Calculated properties

crystal; space group; functional; result
WLaBO₆; P2₁; DFT-r2SCAN; "volumetric mass density 6.18 g/cm^3; formation energy ΔE_cp relative to the most competing phases 1 meV/atom; E_coh per atom 6.79 eV/atom"
ScWN₂ (scandium tungsten nitride); P1̄; r2SCAN+rVV10; ΔE_f -1.35 eV/atom